rhombohedral BaPdAg2Ga4 (space group R-3m, #166), Li_Pd defect, 1/4 substitution by optB88-vdW → density of states N(E) averaged over approximately E_F ± 0.4 eV 0.394 states/eV per atom
monoclinic Zr2Ta3Ge4(010) (space group P21/c, #14), slab thickness = 3.5 Å by r2SCAN+SOC (remark: doubtful: it includes the strain energy of another functional's geometry) → E_surf 2.2 J/m²